Computed values

Q: What does r2SCAN molecular dynamics give for one impact of a neutral 25 eV Ar atom on uncovered MgO(100) substrate (incident along the normal, on a line that passes 0.62 Å from O at the top and 1.48 Å from Mg at the top, slab at 0 K) (remark: not checked against measurements; one trajectory, not a mean)?
A: The Ar reflection angle (from the surface normal) is 5 deg and the deflection angle of the reflected Ar from its incoming direction is 175 deg.